First-principles data

formula  symmetry  functional  result
RuRh2Pt2  Immm, No. 71  r²SCAN  abs. cross section per particle volume (small sphere in water, 400–700 nm) 7.0 μm²/μm³; abs. cross section per particle volume (small sphere in water, 700–1350 nm) 1.4 μm²/μm³
Li2YNpF8  I-4, No. 82  r²SCAN  ΔE_hull 31 meV per atom; cohesion energy 5.49 eV per atom; mass per unit volume 5.37 g/cc; ΔE_f with SOC -3.911 eV per atom
C18H14N8  P-1, No. 2  r²SCAN+SOC  spin-orbit-induced spin splitting in the valence band 0.00 meV; valence-band spin-splitting coefficient α 0.00 eV Å; CB spin splitting 0.00 meV; coefficient α of the linear-in-k spin splitting in the conduction band 0.00 eV Å
Sc6AlAs2Se3  C2/m  r²SCAN  reflectivity at 450 nm 31 %; reflectivity at 550 nm 35 %; reflectivity at 633 nm 40 %; reflectivity at 650 nm 40 %
C4H14Ga2N2Se5  C2/c  r²SCAN+rVV10  average Bader volume per N atom 12.8 Å³; average Bader volume per H atom 5.3 Å³; average Bader volume per Ga atom 14.1 Å³; average Bader volume per C atom 8.2 Å³; average Bader volume per Se atom 37.0 Å³
RbNiAsCl6  P312, No. 149  r²SCAN+U+rVV10  spontaneous magnetization 0.092 T
Pt8Cu2In  C2/m  r²SCAN  DOS at E_F 0.70 per eV per atom
FrYSe2  R-3m, No. 166  r²SCAN+rVV10  electron DOS mass m_de 1.2 mₑ; N_c at 300 K 3.1e+19 cm⁻³; gap to the next-higher conduction band 1.82 eV; hole effective mass 0.84 mₑ; valence band DOS mass 1.8 mₑ; effective density of states in the valence band at 300 K 5.8e+19 cm⁻³
La2Pd12As7  P-3, No. 147  r²SCAN  electric field gradient V_zz at La -0.24 ×10²¹ V/m²; EFG asymmetry parameter η at the La site 0.00; magnitude of the La quadrupole coupling constant 1.19 MHz; highest zero-field quadrupole resonance frequency of the La nuclei 0.256 MHz
iron(III) tantalate (FeTaO4)  Cmm2, No. 35  r²SCAN+U  average electron effective mass 3.00 mₑ
IrZn4  I4/m, No. 87  r²SCAN  avg. Im ε_inter for λ from 800 to 2500 nm 26
Zr2TiNiPd3As4  Pm, No. 6  r²SCAN  occupation n_4d per Zr atom 3.1; zirconium 4d band centre (filled states only, Fermi level at zero) -3.02 eV; occupation n_3d per Ti atom 2.8; titanium 3d band centre (filled states only, Fermi level at zero) -2.20 eV; occupation n_3d per Ni atom 8.9; nickel 3d band centre (filled states only, Fermi level at zero) -2.12 eV